## triclinic AlAsI₄Br₂ (#2)
r²SCAN+rVV10 results
shear modulus: 6 GPa
Young's modulus: 15 GPa

## monoclinic Hf₄AsN₄Te (#13)
DFT-r2SCAN results
magnetic moment: 0.00 μB/atom